First-principles data

formula; symmetry; system; functional; remark; result; lab value
Cu2RhSr2; Immm; -; DFT-r2SCAN; -; bulk modulus B_0 55 GPa; -
BN; Pmc21; -; DFT-r2SCAN; -; E_form -1.25 eV atom⁻¹; BN (phase not stated): formation enthalpy -254.4 kJ/mol (298 K)
SnS3; P21/m; -; r2SCAN+rVV10; -; E_form -0.37 eV atom⁻¹; -
SiP2N4S; Pnma; -; r2SCAN+rVV10; -; E_form -0.48 eV atom⁻¹; -
zincblende palladium monohydride; -; -; r2SCAN+rVV10; -; magnetic moment per atom 0.00 μB/atom; -
TaTiB2N; P3m1; -; DFT-PBEsol; -; magnetic moment per atom 0.00 μB/atom; -
CuAl2O4; I41/amd; -; r2SCANh; -; "maximum atomic magnetic moment μ_max 0.76 μ_B; μ_0M_s 0.00 T; energy change from FM to the most stable non-FM ordering -3 meV per magnetic atom"; -
(100) NbMg2N3 surface; Cmc21; -; DFT-r2SCAN; -; surface energy γ 1.31 J/m2; -
Sc3PtZn2; P-3m1; -; DFT-r2SCAN; -; "D_calc 7.06 g/cm3; E_hull (compound itself excluded from the hull) -4 meV per atom; cohesive energy (E_coh) 4.18 eV atom⁻¹; electronic density of states at the Fermi level N(E_F) 0.64 per eV per atom"; -
(10-17) anti-CdCl2-type cesium monoxide surface; R-3m; -; DFT-r2SCAN; -; surface energy γ 0.11 J/m2; -
FeRh2Sb; I4/mmm; -; DFT-r2SCAN; -; bulk modulus B_0 197 GPa; -
Fe3VTaY; R3m; double counting: fixed, bands: r2scan, kelvin: 600; r2SCAN+DMFT at 600 K with a fixed double counting; -; proportion of states on the magnetic ions at the poorer edge of the DMFT band gap, defined as 0 if the gap is absent or set by a broad band 0.00 %; -
CuY3O5; P21/m; -; DFT-r2SCAN; -; "D_calc 5.35 g/cm3; E_hull (compound itself excluded from the hull) 81 meV per atom; cohesive energy (E_coh) 6.62 eV atom⁻¹"; -
AlPt5Fe2; Cmmm; -; DFT-r2SCAN; -; volume per atom 14.4 Å3/atom; -
SnMo2SrAs6; P-1; -; DFT-r2SCAN; -; E_form -0.40 eV atom⁻¹; -
In2RuO5; C2/m; -; DFT-r2SCAN; -; volume per atom 12.1 Å3/atom; -
Mn2Fe5; P-1; (12-1) surface; DFT-r2SCAN; -; surface energy γ 2.15 J/m2; -
Cu2RuO5; P21; -; DFT-r2SCAN; -; E_form -0.79 eV atom⁻¹; -
In2Be3O4; P-421m; -; DFT-r2SCAN; -; "D_calc 5.12 g/cm3; E_hull (compound itself excluded from the hull) 57 meV per atom; cohesive energy (E_coh) 5.33 eV atom⁻¹; electronic density of states at the Fermi level N(E_F) 0.05 per eV per atom"; -
NaCaBiO4; Imma; (112) surface; DFT-r2SCAN; may be polar; surface energy γ 1.00 J/m2; -
W10O3N15; Cm; -; DFT-HSE06; -; calculated band gap 0.84 eV; -
SnAuMnNbSi; C2/m; -; DFT-r2SCAN; -; E_form -0.26 eV atom⁻¹; -
CrMgS2; C2/c; -; DFT-r2SCAN; -; magnetic moment per atom 0.00 μB/atom; -
Fe7MnB4; Amm2; -; DFT-r2SCAN; -; volume per atom 9.2 Å3/atom; -
(210) Al2GaMnTi4 surface; Pmmm; -; DFT-r2SCAN; -; surface energy γ 1.97 J/m2; -
Co3Au; Pbcm; -; DFT-r2SCAN; -; E_form 0.03 eV atom⁻¹; -
GeWO5; Cc; -; r2SCAN+rVV10; -; volume per atom 10.9 Å3/atom; -
Ba2Tl2GeSe5; P-1; -; r2SCAN+rVV10; -; magnetic moment per atom 0.00 μB/atom; -
VScN2; Fd-3m; double counting: following, bands: r2scan, kelvin: 600; r2SCAN+DMFT at 600 K; -; proportion of states on the magnetic ions at the poorer edge of the DMFT band gap, defined as 0 if the gap is absent or set by a broad band 0.00 %; -
TiGa2Sn2; P4/nmm; -; DFT-r2SCAN; -; volume per atom 20.6 Å3/atom; -
Ca3SbP; R3c; -; DFT-HSE06; -; calculated band gap 2.00 eV; -
IrI2Br2; I4122; -; r2SCAN+rVV10; -; "D_calc 6.44 g/cm3; E_hull (compound itself excluded from the hull) 49 meV per atom; cohesive energy (E_coh) 2.90 eV atom⁻¹"; -